DFT results

## the reactant complex of the gas-phase protolysis Al(CH3)2Cl + CH3C(O)OH → Al(CH3C(O)O)(CH3)2 + HCl, singlet
ωB97X-D3(BJ) results
Al–Cl distance (bond broken in the reaction): 2.22 Å
Al-Cl Mayer bond order (bond broken by the reaction): 0.83
H–O distance (bond broken in the reaction): 1.01 Å
H-O Mayer bond order (bond broken by the reaction): 0.84
Al-O internuclear distance for the bond formed in going from reactants to products: 1.92 Å
Mayer bond order of the Al–O bond formed in the reaction: 0.53